Calculated properties

[GGA-PBEsol] α-cristobalite SiO2(101) with a single-silanol density of 4.9 nm⁻², band of the O-H stretch of hydrogen-bonded OH bonded to In and Si (one mode per cell) at the reacting site after the step In-O-H* + HfCl4 → In-O-HfCl3* + HCl (earlier: InMe3 binds at O-H and loses Me as CH4, then H2O replaces the grafted group's Me with OH, releasing CH4 (twice)), computational cell 1.6 nm² in area (remark: another conformer than in r2SCAN+rVV10; the product may have lower forms): average length of the stretching bonds = 1.013 Å